formula; system; functional; remark; surface stress along the 7.15 Å cell edge (tensile positive) [N/m]; in-plane surface stress normal to the 7.15 Å lattice vector (positive = tensile) [N/m]; shear surface stress along the 7.15 Å cell edge (absolute value) [N/m]
a free-standing (111) film of 5 cation layers cut from non-polar orthorhombic (Pbcn) HfO2; indexed on a 4.9 × 5.7 × 5.2 Å cell, with 2 H2O taken up on each face per 48 Å² cell; r2SCAN+rVV10; not checked against measurements; 1.46; 0.81; 0.69